1. Ba2CaAlGaP4 (space group Cm): DFT (PBEsol) energy of mixing from Ba2CaAl2P4 and Ba2CaGa2P4 in the C2/m structure 0.899 meV/atom
2. (100) orthorhombic TiTa surface (space group Cmmm, no. 65), t$_{film}$ = 6.9 Å: DFT (PBEsol) surface energy 2.25 J/m2
3. YInGaN$_{3}$, (100)-cut slab, ~11 Å thick, indexed on the ordered crystal's axes: DFT (r2SCAN) theoretical smallest direct gap 1.762 eV
4. (010) orthorhombic VNiGe surface (space group Pnma, no. 62), t$_{film}$ = 7.2 Å: HSEsol density of states within about 0.2 eV of the Fermi level 0.344 states/eV per atom, spin polarisation near the Fermi level 13.83 %, largest spin moment on one atom 2.381 μB
5. hexagonal Nb$_{7}$C$_{3}$N$_{4}$ (space group P$\bar{6}$m2, no. 187), B-on-C substitution (site 2 of 2), B doping level: 16.7%: DFT (r2SCAN) lattice constant a 2.988 Å, lattice constant c 20.35 Å, mean distance from the doped site to its 6 nearest neighbours 2.440 Å, change in volume per atom 1.022 %
6. HfZrSbAs (space group P63mc), Nb substituting for Zr, 1 in 8: DFT (r2SCAN) lattice constant a 3.917 Å, lattice constant c 13.17 Å, mean distance from the doped site to its 6 nearest neighbours 2.786 Å, change in volume per atom -0.701 %
7. (001) orthorhombic SrPd$_{5}$Bi$_{2}$ surface (space group Immm, no. 71), t$_{film}$ = 5.7 Å: mTASK density of states within about 0.2 eV of the Fermi level 0.684 states/eV per atom
8. (010) orthorhombic K$_{2}$AuCoO$_{4}$ surface (space group Amm2, no. 38), t$_{film}$ = 6.6 Å: hybrid DFT (HSE06) theoretical band gap 2.84 eV
9. trigonal VCl$_{3}$ (space group P$\bar{3}$1m, no. 162), neutral Cl monovacancy, 24-site supercell: rVV10 density of states within about 0.4 eV of the Fermi level 0.610 states/eV per atom, spin polarisation near the Fermi level 99.58 %, net spin moment of the cell 13 μB, largest spin moment on one atom 1.907 μB
10. K2ScRuO6 (space group Fm-3m), Ca substituting for Sc, 1 in 4: r2SCAN+SOC density of states within about 0.4 eV of the Fermi level 0.369 states/eV per atom
11. hexagonal Sc$_{3}$ZnO (space group P6$_{3}$/m, no. 176), neutral interstitial N, 30-site supercell: DFT-LDA density of states within about 0.4 eV of the Fermi level 0.772 states/eV per atom
12. (100) tetragonal CsCo$_{2}$P$_{2}$ surface (space group I4/mmm, no. 139), t$_{film}$ = 5.5 Å: DFT (r2SCAN) surface energy 1.11 J/m2
13. cubic perovskite BaMoO$_{3}$, Hf-on-Mo substitution, 1 of 8 replaced: DFT-LDA (remark: doubtful: it includes the strain energy of another functional's geometry) substitution energy -4.22 eV
14. (010) orthorhombic InGa$_{2}$N$_{2}$As surface (space group Imm2, no. 44), t$_{film}$ = 3.6 Å: r2SCAN+rVV10 work function 3.47 eV
15. rhombohedral Ba$_{2}$PdGe (space group R3m, no. 160): DFT (r2SCAN) volume 39.7 Å³/atom
16. orthorhombic GaAl$_{2}$P$_{2}$Sb (space group Imm2, no. 44), Se-on-Sb substitution, 1 of 5 replaced: hybrid DFT (HSE06) (remark: doubtful: it includes the strain energy of another functional's geometry) substitution energy -0.29 eV